DFT results

Q: What does HSE06 give for the Ga_Si defect near the interface of SiO₂ with the polar faces of Al₀.₂₅Ga₀.₇₅N (1.8 Å into amorphous SiO₂ from interface 1 (metal-polar Al₀.₂₅Ga₀.₇₅N(0001)/SiO₂), site bonded to 4 O) (remark: one site in one model; involves a charge at which the stack's own anions bond to each other; this method missed its lab check)?
A: The transition level above valence band of Al0.25Ga0.75N (+1/0) is 0.74 eV, the transition level below conduction band of Al0.25Ga0.75N (+1/0) is 2.98 eV, the transition level above valence band of amorphous SiO2 (+1/0) is 1.74 eV and the transition level below conduction band of amorphous SiO2 (+1/0) is 5.74 eV.